Computed values

Q: What does DFT-PBEsol give for P diffusion along the (11-21)[1-100] symmetric tilt grain boundary in hcp Ru (remark: the same calculation in r2SCAN missed its lab check)?
A: The energy of the substitutional P above the most stable state of P there is 0.00 eV, the energy of the pair of substitutional P and a vacancy on Ru sites above the most stable state of P there is 1.69 eV and the energy of the P interstitial or interstitialcy above the most stable state of P there is 2.96 eV.

Q: What does RPBE give for P migration in bulk Cu (remark: the same calculation in r2SCAN missed its lab check)?
A: The energy of the substitutional P above the most stable state of P there is 0.00 eV, the energy of the pair of substitutional P and a vacancy on Cu sites above the most stable state of P there is 0.78 eV and the energy of the P interstitial or interstitialcy above the most stable state of P there is 1.87 eV.